Simulation summary

compound  space group  system  theory  remark  electron effective mass m* [mₑ]  observed
MgGa2Se4  P-42m  on the lattice of MgIn2Se4  DFT-r2SCAN  -  0.16  -
MgBeCd4Se6  P3m1  -  SCAN+rVV10  -  0.13  -
GeTeF6  R-3  at 15 GPa  DFT-HSE06  doubtful  0.76  -
K2TaNbO6  Cm  -1% strain applied along the [001] axis  r²SCAN+D3(BJ)-ATM  -  0.49  -
Ca2TiO4  P4122  -  DFT-r2SCAN  -  1.44  -
Li2CdGeSe3Te  Cm  -  DFT-PBEsol  -  0.16  -
ZnNbVO6  Cm  +1% uniaxial strain along [100]  DFT-r2SCAN  doubtful  2.41  -
P2WO6  C2/m  -  DFT-PBEsol  doubtful  0.65  -
KTl2TaSe4  I-42m  with the lattice vectors of RbTl2TaSe4  DFT-HSE06  -  0.99  -
NiAs-type MgTe  P63/mmc  -  GLLB-SC  -  0.32  -
C4H4N6S5  P21/c  -  DFT (LDA)  -  4.01  -
C6H12N3OP  R3m  at 2 GPa  r²SCAN+D3(BJ)  -  0.97  -
NaLiV2Se3S  C2/m  +3% (001) biaxial strain  r²SCAN+D3(BJ)  -  0.89  -
ordered PbS0.2Te0.8  R-3m  +1.5% (11-20) biaxial strain  DFT-r2SCAN  -  0.16  -
magnesium metagermanate ilmenite  -  -1.5% [1-100] uniaxial strain, lateral dimensions fixed  optPBE-vdW  -  0.35  -
fcc argon  Fm-3m  -  HLE17  doubtful: the result may owe much to the strain of another method's geometry  0.68  electron mass = 0.45 m_e (solid, from Wannier series of CH3I impurity, impurity exciton spectra)
C6H9N3S2  P21  -3% (001) biaxial strain  HSE06+D3(BJ)  doubtful: the cell isn't fully relaxed  1.66  -
Ag2SbInTe4  C2  -  DFT-HSE06  doubtful  0.33  -
MgHfF6  P-31c  -  MVS  doubtful  4.73  -
CsCl-type calcium oxide  -  at 2 GPa  DFT-r2SCAN  -  0.61  CaO (phase not stated) at ambient pressure: electron mass = 0.5 m_e (700 K, Hall mobility)
lead hafnate  Amm2  -  PBEsol+U  -  0.33  -
Sr2SiS4  P21/m  -  GLLB-SC  -  0.97  -
LaMnSbO6  P312  -  DFT-r2SCAN  -  1.33  -
LuWN3  R3c  -  DFT-PBEsol  -  0.51  -
Li2ZnGeS4  I-42m  -  DFT-HSE06  doubtful  0.29  -
BaCa2CdSi2O8  P-3m1  -  DFT-PBEsol  -  0.41  -
Mg8SeTe7  Fmm2  -  TASK  doubtful  0.35  -
C22H8NiO6S12  P21/c  at 1.5 GPa  HSE06+D3(BJ)  doubtful: the result may have an error that comes from the set-up or the analysis  1.98  -
Cs3MoO3H3  R3  +1% uniaxial strain along [1-100]  WC  -  1.05  -
C17H22B10  P-1  at 1.5 GPa  r²SCAN+D3(BJ)  doubtful  3.63  -
CaAl2S4  I422  +1.6% uniaxial strain along [100], other dimensions held  DFT-r2SCAN  doubtful  0.71  -
In3Al2As4Sb  R3m  -  r²SCAN+D3(BJ)  -  0.05  -